Calculated properties

Crystal, Symmetry, Method, Result
KBF2O2H2, P212121, r²SCAN+rVV10, atomic volume 11.0 A^3/atom
LuNi2Si2, I4/mmm, DFT-r2SCAN, elastic shear modulus 75 GPa; E-modulus 193 GPa
BiCo13La6, I4/mcm, DFT-r2SCAN, site magnetic moment (max.) 1.89 μ_B; magnetisation μ0M 0.62 T; Fermi-level spin polarization magnitude 38 %; min(E_non-FM) − EFM 12 meV per magnetic atom
LuTeF, P63/mmc, r²SCAN+rVV10, crystallographic density Dx 7.78 g/cc; decomposition energy (negative if stable) 107 meV/atom; energy of cohesion 5.39 eV atom⁻¹